Calculations on rutile-type nickel fluoride with RPBE yield a formation energy of -1.65 eV per atom. Experimentally, it has a formation enthalpy of -661.07 kJ/mol (298 K).
With revPBE, we obtain for lithium gadolinium fluoride (LiGdF4) (I41/a) a formation energy of -3.59 eV per atom.
With r2SCAN+D4, we obtain for calcite-type gallium borate a formation energy of -2.39 eV per atom.
Calculations on tantalum tetrachloride (TaCl4) (C2/m) with GGA-PBEsol yield a formation energy of -1.38 eV per atom. As measured, it has a formation enthalpy of -705 kJ/mol (monoclinic, 298 K).